[r2SCAN+rVV10] 1T-platinum diselenide, temp. 300 K: median speed (heat carriers along the best direction) = 2.1 km/s, median lifetime (heat carriers along the best direction) = 27 ps
[r2SCAN and HSE06] palladium zirconium fluoride (PdZrF6) (space group R-3): strongest infrared line = 468 cm-1, strongest infrared line's intensity = 1677 km/mol, total infrared intensity = 3281 km/mol, highest polar longitudinal frequency = 639 cm-1
[r2SCAN+U] CoCO3 (cobalt(II) carbonate) (space group R-3c), temp. 600 K: lattice thermal conductivity = 5.0 W/(m K), isotopically pure lattice thermal conductivity = 5.1 W/(m K), lattice thermal conductivity in 100 nm grains = 4.3 W/(m K), lattice thermal diffusivity = 1.4 mm²/s, isochoric heat capacity = 3.64 MJ/(m³ K), heat capacity weighted anharmonic linewidth percent of frequency = 2.6
[r2SCAN + SOC] barium strontium magnesium arsenide (BaSrMgAs2) (space group Cmc2_1): undoped conductivity over relaxation time (600 K) = 3e-05 ×10¹⁸ per Ω m s, undoped conductivity over relaxation time (900 K) = 0.0030 ×10¹⁸ per Ω m s
[r²SCAN] calcium molybdenum oxide (Ca3MoO6) (space group R-3): band gap's slope at 300 K (by vibrations at a fixed lattice) = -0.72 meV/K, band gap's zero point shift (by vibrations at a fixed lattice) = -677 meV, band gap's shift at 300 K (by vibrations at a fixed lattice) = -787 meV
[r²SCAN] scandium aluminum fluoride (ScAl2F9) (space group P-3m1): highest polar longitudinal frequency = 769 cm-1
[r²SCAN] LaCuO3 (space group Ama2): mean on site force constant (La) = 180 N/m, mean on site force constant (Cu) = 393 N/m, mean on site force constant (O) = 182 N/m
[PBEsol] thallium europium sulfide (TlEuS2) (space group R-3m): plasma energy (carriers by spin, each) = 1.2 eV, states at Fermi level (carriers by spin, each) = 0.39 per eV per atom, electron phonon coupling lambda (carriers by spin, each) = 0.20, transport electron phonon coupling (carriers by spin, each) = 0.22
[r2SCAN+U] Mg2FeTaO6 (space group R3): highest phonon frequency = 802 cm-1, highest longitudinal phonon frequency at gamma = 801 cm-1, mean phonon frequency = 381 cm-1, Debye temperature of the mean phonon frequency = 731 K, widest phonon gap = 70 cm-1, zero point energy = 70.8 meV/atom
[r2SCAN+rVV10] cesium barium uranium selenide (Cs3Ba2USe6) (space group C2/m), temp. 300 K: cubic forces at classical thermal displacements percent of harmonic = 22, four phonon percent of heat carrying phonons scattering = 14, tunnelling percent of conductivity = 10
[r²SCAN] NaHF2 (sodium hydrogen fluoride) (space group Pnnm): isochoric specific heat at 298 K = 1.09 J/(g K)
[r²SCAN] sodium erbium vanadium oxide (Na3ErV2O8) (space group P2_1/c): strongest infrared line = 758 cm-1, strongest infrared line's intensity = 2043 km/mol, total infrared intensity = 9588 km/mol, highest polar longitudinal frequency = 969 cm-1